Task: estimate the r2SCAN on r2SCAN+rVV10 geometries result for a Pca2_1 ZrO2 (001) slab in vacuum (6 cation layers) (polar axis c, 1×2 cell, with 2 × (OH⁻ added on the positive face and H⁺ added on the negative face), doped with 1 La for Zr and 1 interstitial H per 53 Å² cell, dopants in the middle layers) (remark: not checked against measurements; includes a rearrangement of a face).
Answer: solution energy (taking up hexagonal La2O3 and H2O and giving off monoclinic ZrO2) -0.104 eV per La

Q: What does r2SCAN+rVV10 give for a t-Hf0.5Zr0.5O2 (101) slab in vacuum (P42/nmc, 6 cation layers) (indexed on a 3.6 × 3.6 × 5.2 Å cell, Hf and Zr in alternate planes, with 2 H2O taken up on each face, doped with 1 La for Hf and 1 interstitial H per 45 Å² cell, dopants in the second cation layer at the face with the higher vacuum level before doping) (remark: not checked against measurements)?
A: The solution energy (taking up hexagonal La2O3 and H2O and giving off monoclinic HfO2) is -0.545 eV per La.